Calculated properties

[PBEsol+SOC] HgMn3STe3 (space group Amm2) (remark: not the ground state): magnetic moment = 1.8 μB/atom
[HSE06] Ca2MnO3 (space group Immm): magnetic moment = 0.0 μB/atom
[HSE06] Ni3Sn-type Ni3In: magnetic moment = 0.4 μB/atom
[r2SCAN] FePdPt2 (space group P4/mmm), +1.5% uniaxial strain along [110]: magnetic moment = 1.2 μB/atom